| formula | symmetry | functional | density [g cm⁻³] | energy relative to competing phases [meV/atom] | cohesive energy [eV per atom] |
|---|---|---|---|---|---|
| Cs3LuO3 | C2/m, monoclinic | r²SCAN+rVV10 | 5.79 | 36 | 4.40 |